PBEsol predicts that the neutral silver vacancy (V_Ag) (site 2 of 3) in Ba2Ag4Zn3Ga (P-4m2, #115) (30 atoms per supercell) has a density of states within about 0.4 eV of the Fermi level of 0.538 states/eV per atom.
HSE06 gives a neutral In vacancy in K3InBr4 (I4/mmm) (32-atom cell, from the pure elements) a formation energy of 0.76 eV.
rVV10 predicts that a two-dimensional crystal of Ca2PbI6 (P-31m, #162) (N = 2 layers) has an electron affinity of 3.23 eV.
PBEsol+DMFT predicts that substitutional chlorine on the sulfur site (Cl_S) in cobalt sulfarsenide (Pmn21, #31) (on 1 of 8 sublattice sites) has a largest lasting moment of a d shell in the paramagnet of 0.167 μB and a largest instantaneous moment of a d shell of 1.348 μB.
r2SCAN+rVV10 gives neutral antisite gold on the nickel sublattice (Au_Ni) in HfNi4Au (F-43m, #216) (24 atoms per supercell) a density of states within about 0.4 eV of the Fermi level of 0.621 states/eV per atom.
OFR2 gives ordered W3Se1.5S0.5 (Amm2, #38) (remark: doubtful: it includes the strain energy of another functional's geometry) an energy of mixing from W3S2 and W3Se2 in the I4/mmm structure of 24.01 meV/atom.
r2SCAN gives a (10-10) slab of YNi2Ge (~10 Å thick, indexed on the ordered crystal's axes) a density of states within about 0.2 eV of the Fermi level of 0.622 states/eV per atom.
HSE06 predicts that Cs2PuO2Br4 (C2/m, #12) has a largest spin moment on one atom of 2.330 μB.
PBEsol predicts that LaAg2Zn (R-3m) has an elastic constant C13 of 50.34 GPa, an elastic constant C33 of 82.09 GPa, an elastic constant C44 of 25.35 GPa, a Poisson's ratio (Hill average) of 0.340, a longitudinal speed of sound in a polycrystal of 3.609 km/s and a transverse speed of sound in a polycrystal of 1.778 km/s.
r2SCAN gives substitutional cadmium on the zinc site (Cd_Zn) in MgHg2Zn2Se5 (I-4m2, #119) (on 1 of 10 sublattice sites) a substitution energy of 0.11 eV.
r2SCAN predicts that substitutional niobium on the vanadium site (Nb_V) in magnesium orthovanadate (Cmce, #64) (on 1 of 4 sublattice sites) has a substitution energy of -0.75 eV.
PET-OMat-S (machine-learned potential) predicts that Co7Pd4Ni5 (Pmm2) has a shear modulus (Hill average) of 70.36 GPa, a Young's modulus (Hill average) of 185.1 GPa and a Poisson's ratio (Hill average) of 0.316.
r2SCAN+rVV10 predicts that substitutional chromium on the molybdenum site (Cr_Mo) in ZrWMo2S8 (P-6m2, #187) (on 1 of 6 sublattice sites) has a substitution energy of 1.33 eV.
r2SCAN+D3(BJ) gives ScBi2SbSe6 (Cm, #8) a hole mass (harmonic mean over directions) of 0.563 m_e.
HSE06 gives a neutral Si-on-P antisite in NiSiP2 (P-4m2) (32-atom cell, from the pure elements) (remark: doubtful: it includes the strain energy of another functional's geometry) a formation energy of 1.03 eV.
rev-vdW-DF2 gives the neutral vanadium vacancy (Vac_V) (site 1 of 2) in HfV6Ga6 (Immm, #71) (26 atoms per supercell) a density of states within about 0.4 eV of the Fermi level of 0.884 states/eV per atom.
PET-OMat-S (machine-learned potential) predicts that the neutral antimony vacancy (V_Sb) in CaScSb (P4/nmm, #129) (pure-element reservoirs, 24-atom supercell) has a formation energy of 3.57 eV.
HSE06 gives substitutional indium on the silver site (In_Ag) in Au2Ag (Fddd, #70) (on 1 of 8 sublattice sites) a substitution energy of -0.63 eV.
r2SCAN gives Al substituting for Ga (8-fold site) in Y2Pt4NiGa3 (C222) (1 in 9) a lattice constant a of 5.695 Å, a lattice constant b of 5.707 Å, a lattice constant c of 10.94 Å, a mean distance from the doped site to its 8 nearest neighbours of 2.675 Å and a change in volume per atom of -0.056 %.
r2SCAN predicts that CoIn (P6/mmm) has a density of states within about 0.2 eV of the Fermi level of 0.523 states/eV per atom, a spin polarisation near the Fermi level of -55.72 % and a largest spin moment on one atom of 1.726 μB.
PBEsol gives the neutral yttrium vacancy (V_Y) in yttrium tantalate (Pmn21, #31) (24 atoms per supercell) a net spin moment of the cell of 3 μB and a largest spin moment on one atom of 0.768 μB.
PBEsol predicts that substitutional bismuth on the sulfur site (Bi_S) in cesium hydrosulfide (I4/m, #87) (on 1 of 8 sublattice sites) (remark: doubtful: the moment doesn't fit the electron count, so bands are partly filled on this k-mesh) has a net spin moment of the cell of 0.667 μB and a largest spin moment on one atom of 0.182 μB.
HSE06 gives the (100) surface of SrPt2GaAl (I-4m2) (4.2 Å film) (remark: doubtful) a density of states within about 0.2 eV of the Fermi level of 0.500 states/eV per atom.
HSE06 predicts that the (100) surface of Mg4Sn3 (Immm) (6.5 Å film) has a density of states within about 0.2 eV of the Fermi level of 0.384 states/eV per atom.
r2SCAN+rVV10 predicts that germanium on a lattice site (Ge_Co) in hcp cobalt (P63/mmc, #194) (on 1 of 36 sublattice sites) has a substitution energy of -0.06 eV.
r2SCAN gives neutral oxygen in an interstitial position (O_i) in ordered W0.625Mo0.375 (Pmm2, #25) (W-rich environment, 32 atoms per supercell) a formation energy of 0.05 eV.
r2SCAN+rVV10 predicts that CaYPS (R3m) has a hole mass (harmonic mean over directions) of 0.467 m_e.
r2SCAN predicts that Zr3Co8Zn (Cm, #8) has a lattice constant a of 8.397 Å, a lattice constant b of 4.848 Å and a lattice constant c of 8.414 Å.
HSE06+D3(BJ) predicts that ordered Hf0.5Zr0.5S2 (Cm, #8) has a calculated band gap of 1.79 eV.
r2SCAN predicts that MgZnGeSiO6 (Cc, #9) has a mean electron effective mass of 0.40 electron masses.
r2SCAN predicts that In3Ga2ScN6 (Pmm2, #25) has a volume of 14.0 Å³ per atom.
BEEF-vdW predicts that neutral nitrogen in an interstitial position (N_i) in RuRhAl12 (Amm2, #38) (pure-element reservoirs, 28-atom supercell) (remark: doubtful: it includes the strain energy of another functional's geometry) has a formation energy of -1.28 eV.